DFT results

Os on top of InGaP2(001) by DFT-r2SCAN => interfacial energy 1.51 J m⁻²
InP/ZnTe0.625Se0.375 heterostructure, coherently strained to (110)-oriented InP by HSE06 + spin-orbit coupling => valence band offset Ev(InP) − Ev(ZnSe0.375Te0.625) -0.188 eV, calculated bandgap of InP 1.384 eV, calculated bandgap of ZnTe0.625Se0.375 1.838 eV
I4/mcm CoSn2(110) on Pnma MoO3(100) by r2SCAN+rVV10 with HSE06 band edges (remark: this method failed a lab check: a barrier's change between two metals on one substrate) => n-type SBH 0.26 eV, p-type SBH 2.94 eV
In4Se3(010) deposited on NdS2(100) by r2SCAN+rVV10 with HSE06 band edges (remark: 4f levels left out) => valence band offset Ev(In4Se3) − Ev(NdS2) 0.83 eV, conduction band offset Ec(In4Se3) − Ec(NdS2) 0.44 eV